compound, space group, case, method, remark, result, expt.
(110) rocksalt SSr surface, "Fm-3m, cubic", t_film = 10.6 Å, HSE06, -, calculated band gap 2.87 eV, bulk SSr (Fm-3m): band gap 4.1 eV (298 K)
Ge5Si, "C2, monoclinic", -, r2SCAN, -, cell length a 8.340 Å; length of lattice vector b 8.352 Å; lattice constant c 7.042 Å, -
Rh3Ni2Pt2, Cmcm, -, PBEsol, -, avg. distance from Pt to its 12 NNs 2.652 Å, -
ordered HgS0.2Se0.2Te0.6, "Cm, monoclinic", "As_Te (site 3 of 3), 1/9 substitution", r2SCAN, doubtful: it includes the strain energy of another functional's geometry, substitutional energy 0.88 eV, -
InLa5Rh2, "Fmmm, orthorhombic", -, HSEsol, -, DOS within ~0.4 eV of EF 0.854 states/eV per atom, -
Mg3MnN3, "P3, trigonal", "V_Mn^×, 42 atoms/cell", PBEsol+DMFT, -, highest long-lived on-site d-electron moment in the paramagnetic (PM) phase 2.107 μB; largest instantaneous d-shell moment m_inst 2.548 μB, -
AlGaSe3, -, "Al_Ga^× in a sheet, 60 atoms/cell", HSE06, -, ionization energy 6.77 eV, -
Ge2Pt3Si2, "P-1, triclinic", "Sb_Ge, 1/10 substitution", mBEEF, doubtful: it includes the strain energy of another functional's geometry, substitutional energy 0.42 eV, -
IrSnSe4, C2/m, "sheet, 2 layers", v2-sregTM, -, calculated band gap 0.00 eV, -
(110) Ir5Sc4Y surface, "P4/mmm, tetragonal", t_film = 9.1 Å, N12, doubtful: it includes the strain energy of another functional's geometry, γ_surf 2.03 J/m2, -
CdPb2Se2Te, "Immm, orthorhombic", -, r2SCAN, -, cell length a 4.340 Å; length of lattice vector b 6.145 Å; lattice constant c 13.00 Å; mass density 7.779 g/cm3; mean distance to the closest neighbouring atom 3.001 Å; closest atom–atom distance 2.915 Å, -
AlPd4, "P213, cubic", "Ni_Pd (site 1 of 2), 3.12% Ni doping", v2-sregTM, -, DOS within ~0.4 eV of EF 0.710 states/eV per atom, -
ZrTiMoPd, F-43m, "(110) surface, 4.5 Å film", HSE06, doubtful: it includes the strain energy of another functional's geometry, γ_surf 1.96 J/m2, -
Co2Pt, "I4/mmm, tetragonal", "Pt_Co^×, 27-atom simulation cell, Pt-rich chemical potentials", HSE06, doubtful: it includes the strain energy of another functional's geometry, energy of formation -0.73 eV, -
MgCd2Zn4O7, Cm, "neutral O interstitial, 42-atom cell", HSE06, -, calculated largest energy gap near the Fermi level 2.457 eV; calculated energy of the lowest unoccupied state relative to the highest occupied state 2.457 eV, -
CuInTe2, "I-42d, tetragonal", "Sc_Cu, 1/8 substitution", PBEsol, doubtful, substitutional energy -0.67 eV, -